Simulation summary

Q: What does r2SCAN give for AgMgAsO4 (space group I-4)?
A: The total (electronic + ionic) dielectric constant is 6.

Task: estimate the r²SCAN and r²SCAN+rVV10 result for Cd$_{5}$Se$_{4}$Te (space group P3m1).
Answer: total (electronic + ionic) dielectric constant 10

Task: estimate the r2SCAN result for rock-salt AgBr.
Answer: total (electronic + ionic) dielectric constant 12
In experiments on it, the static permittivity is 13.1 (at 2 MHz).

Task: estimate the r²SCAN+U and HSE06 result for O$_{9}$SnV$_{3}$ (space group Cc).
Answer: total (electronic + ionic) dielectric constant 9

Task: estimate the r2SCAN result for Sr2B2O5 (space group P-1).
Answer: total (electronic + ionic) dielectric constant 7

Task: estimate the r2SCAN result for O$_{6}$SrTeZr (space group P312).
Answer: total (electronic + ionic) dielectric constant 11

Task: estimate the r²SCAN and HSE06 result for BaF$_{5}$Pd (space group C2/c).
Answer: total (electronic + ionic) dielectric constant 9

Task: estimate the r2SCAN result for Mg$_{2}$O$_{7}$S$_{2}$ (space group P-1).
Answer: total (electronic + ionic) dielectric constant 6

Task: estimate the r²SCAN+U and HSE06 result for MgNi$_{4}$O$_{8}$ (space group R-3m).
Answer: total (electronic + ionic) dielectric constant 10

Q: What does r²SCAN+U and HSE06 give for CoO$_{4}$Te (space group P2$_{1}$/c)?
A: The total (electronic + ionic) dielectric constant is 12.

Q: What does r²SCAN and r²SCAN+rVV10 give for antifluorite K2PtCl6 (space group Fm-3m) (remark: has imaginary modes)?
A: The total (electronic + ionic) dielectric constant is 7.

Task: estimate the r2SCAN result for CsF$_{7}$HI (space group P-1).
Answer: total (electronic + ionic) dielectric constant 6

Q: What does r²SCAN+U and HSE06 give for Mg6CoMnO8 (space group P4/mmm)?
A: The total (electronic + ionic) dielectric constant is 11.

Q: What does r²SCAN+U and HSE06 give for O$_{3}$SmV (space group Pnma)?
A: The total (electronic + ionic) dielectric constant is 19.

Q: What does r²SCAN+U give for spinel Co$_{2}$MgO$_{4}$?
A: The total (electronic + ionic) dielectric constant is 8.

Task: estimate the r2SCAN result for HfO$_{9}$Si$_{3}$Sr (space group P-6c2).
Answer: total (electronic + ionic) dielectric constant 8